Calculated properties

transition-state theory on r²SCAN+rVV10 run on Si(111), with one H on each top Si atom, etch step (*Si)SiCl3 + HF(g) → *SiH + SiCl3F(g) (HF breaking the last Si-Si back bond), 1.15 nm² cell (remark: this method missed its lab check on barriers) finished: lg(r/s⁻¹) per free surface site at 25 °C, starting from the gas at a pressure of 1 Torr = -22.3, lg(r/s⁻¹) per free surface site at 250 °C, starting from the gas at a pressure of 1 Torr = -11.6, lg(r/s⁻¹) per free surface site at 600 °C, starting from the gas at a pressure of 1 Torr = -5.7, log10 k (k in s⁻¹) at 25 °C, starting from the adsorbed state = -16.6, log10 k (k in s⁻¹) at 250 °C, starting from the adsorbed state = -4.6
transition-state theory on r²SCAN+rVV10 run on otherwise H-terminated Ge(110), reaction Si2H6(g) → SiH3* + SiH3* (dissociative adsorption) at two bonded surface atoms (bare Ge and bare Ge), in-plane supercell area 1.36 nm² (remark: this method missed its lab check on barriers) finished: log rate (base 10, s⁻¹ per free site) with the gas at 1 Torr as the initial state, at 300 °C = -2.3, log rate (base 10, s⁻¹ per free site) with the gas at 1 Torr as the initial state, at 400 °C = -1.8, log rate (base 10, s⁻¹ per free site) with the gas at 1 Torr as the initial state, at 500 °C = -1.3, log10 k (s⁻¹) for barrier crossing from the adsorbed state, 300 °C = 5.0, log10 k (s⁻¹) for barrier crossing from the adsorbed state, 400 °C = 6.0, log10 k (s⁻¹) for barrier crossing from the adsorbed state, 500 °C = 6.7
transition-state theory on ωB97M-V//r²SCAN+rVV10 run on α-cristobalite SiO2(101) with 4.9 single silanols per nm², reaction B-O-H* + HfCl4 → B-O-HfCl3* + HCl (next cycle's ligand exchange; following O-H* + BCl3 → O-BCl2* + HCl and then O-BCl2* + H2O → O-BCl(OH)* + HCl and then O-BCl(OH)* + H2O → O-B(OH)2* + HCl; the grafted B is bonded to one O of the surface), 1.63 nm² cell (remark: r2SCAN+rVV10 missed its lab check on barriers; the products lie above the transition state) finished: log rate (base 10, s⁻¹ per free site) with the gas at 1 Torr as the initial state, at 400 °C = 4.1, log10 k (s⁻¹) for barrier crossing from the adsorbed state, 100 °C = 3.6, log10 k (s⁻¹) for barrier crossing from the adsorbed state, 200 °C = 5.6, log10 k (s⁻¹) for barrier crossing from the adsorbed state, 300 °C = 6.9, log10 k (s⁻¹) for barrier crossing from the adsorbed state, 400 °C = 7.8
transition-state theory on rev-vdW-DF2//r²SCAN+rVV10 run on dimerized Si0.5Ge0.5(100)-(2×1) with all dimer atoms singly capped by hydrogen, etch step (*GeH)(*Si)2SiH + HF(g) → (*GeH)(*Si)SiHF + *SiH (HF breaking the Si-Si back bond), reactant geometry at Si: r(Si–H) = 1.49, r(Si–Si) = 2.35 and 2.36, r(Si–Ge) = 2.46 Å, scissile bond 2.36 Å, A_cell = 1.22 nm² (remark: r2SCAN+rVV10 missed its lab check on barriers; one random arrangement of the alloy) finished: log10 of the rate of passage through the TS in s⁻¹ per free site from the gas-phase reactant at 1 Torr and 25 °C = -16.5, log10 of the rate of passage through the TS in s⁻¹ per free site from the gas-phase reactant at 1 Torr and 250 °C = -8.0, log10 of the rate of passage through the TS in s⁻¹ per free site from the gas-phase reactant at 1 Torr and 600 °C = -3.3, log₁₀ of the surface reaction rate constant k (s⁻¹) from the adsorbed state at 25 °C = -10.8, log₁₀ of the surface reaction rate constant k (s⁻¹) from the adsorbed state at 250 °C = -1.0
transition-state theory on ωB97M-V//r²SCAN+rVV10 run on a-Al2O3 with an areal fluorine density of 7.2×10¹⁴ cm⁻², ligand transfer F* + BCl3 → Cl* + BFCl2, which hands Cl to a top Al atom (originally bonded to 2 O and 2 F), 1.11 nm² slab cell (remark: r2SCAN+rVV10 missed its lab check on barriers; a barrierless path may exist; a lower path may exist; one patch of a glass that a learned potential made; the surface is metastable, as it has a lower form) finished: lg(r/s⁻¹) per free surface site at 150 °C, starting from the gas at a pressure of 1 Torr = 4.6, lg(r/s⁻¹) per free surface site at 250 °C, starting from the gas at a pressure of 1 Torr = 4.0, lg(r/s⁻¹) per free surface site at 350 °C, starting from the gas at a pressure of 1 Torr = 3.6, log10 k (k in s⁻¹) at 150 °C, starting from the adsorbed state = 9.9, log10 k (k in s⁻¹) at 250 °C, starting from the adsorbed state = 10.3, log10 k (k in s⁻¹) at 350 °C, starting from the adsorbed state = 10.6
transition-state theory on rev-vdW-DF2//r²SCAN+rVV10 run on OH/NH-terminated β-Si3N4(0001) (6.0 OH/nm², 6.0 NH/nm²), etch step (*N)2(*NH)SiF + H2O(g) → (*N)2SiF(OH)···*NH2 (H2O adding across the Si-N back bond (to *NH)), A_cell = 1.50 nm² (remark: r2SCAN+rVV10 missed its lab check on barriers; the surface is metastable, as it has a lower form) finished: log10 of the rate of passage through the TS in s⁻¹ per free site from the gas-phase reactant at 1 Torr and 25 °C = -18.8, log10 of the rate of passage through the TS in s⁻¹ per free site from the gas-phase reactant at 1 Torr and 250 °C = -9.9, log10 of the rate of passage through the TS in s⁻¹ per free site from the gas-phase reactant at 1 Torr and 600 °C = -5.1, log₁₀ of the surface reaction rate constant k (s⁻¹) from the adsorbed state at 25 °C = -16.3, log₁₀ of the surface reaction rate constant k (s⁻¹) from the adsorbed state at 250 °C = -4.1, log₁₀ of the surface reaction rate constant k (s⁻¹) from the adsorbed state at 600 °C = 2.4
transition-state theory on rev-vdW-DF2//r²SCAN+rVV10 run on hydrogen-terminated GaN(0001) surface, reaction GaCl(g) + H* → GaHCl* (insertion in a surface bond) at a surface Ga atom, 0.75 ML H coverage, 1.05 nm² surface cell (remark: not checked against measurements) finished: log rate (base 10, s⁻¹ per free site) with the gas at 1 Torr as the initial state, at 700 °C = 0.0, log rate (base 10, s⁻¹ per free site) with the gas at 1 Torr as the initial state, at 900 °C = 0.4, log rate (base 10, s⁻¹ per free site) with the gas at 1 Torr as the initial state, at 1100 °C = 0.7, log10 k (s⁻¹) for barrier crossing from the adsorbed state, 700 °C = 3.0, log10 k (s⁻¹) for barrier crossing from the adsorbed state, 900 °C = 4.7, log10 k (s⁻¹) for barrier crossing from the adsorbed state, 1100 °C = 6.0